DFT results

PBEsol on HSE06 geometries run on SiO2 on the polar faces of 4H-SiC, model's 5 C atoms bonded to three Si and one H in the 4H-SiC in a stack (remark: atoms' shifts narrowly missed their lab check; one small model of the interface) finished: mean initial-state C 1s binding-energy shift (relative to the mean line inside the 4H-SiC) = -0.07 eV, lowest initial-state C 1s binding-energy shift (relative to the mean line inside the 4H-SiC) = -0.29 eV, highest initial-state C 1s binding-energy shift (relative to the mean line inside the 4H-SiC) = 0.54 eV